When Tl segregated at the Σ9 (221)[1-10] symmetric tilt grain boundary in fcc Au (substitutional at an Au site 1.8 Å from the GB plane, one solute per 0.77 nm²) is calculated with r2SCAN meta-GGA (remark: this method missed its lab check), the segregation energy from a substitutional site in bulk Au (negative if bound) is -0.31 eV.